surface reaction SiH3Cl(ads) → SiH2Cl(ads) + H(ads) on Ni/Si-terminated NiSi(111) initially covered with PF3 at 2.6 per nm², in-plane cell area 1.16 nm² | rev-vdW-DF2 | Si-H distance in the transition state (breaking bond): 1.61 Å | magnitude of the transition state's imaginary frequency (rigid slab): 219 cm-1 | net Bader charge on the adsorbate in the transition state: -0.21 e | zero-point correction to the forward barrier: -0.07 eV